Formula; Space group; Functional; Remark; Result
rhombohedral MnFe3Si4; R3, #146; DFT (PBEsol); doubtful: the smearing may have much effect on the result; largest local magnetic moment (spin contribution) 0.516 μ_B
monoclinic GaAl3BN5; Cm, #8; v2-sregTM; doubtful; hole effective mass mh* harmonically averaged over directions 0.670 m₀